Computed values

crystal  method  remark  log₁₀ of the upper-bound high-pressure-limit rate coefficient in s⁻¹ at 200 °C  log₁₀ of the upper-bound high-pressure-limit rate coefficient in s⁻¹ at 300 °C  log₁₀ of the upper-bound high-pressure-limit rate coefficient in s⁻¹ at 400 °C
gas-phase reaction BH2(iBu) → BH2 + iBu  a collision-limit estimate on CCSD(T)//PBE0-D3(BJ)  not checked against measurements  -28.3  -20.1  -14.3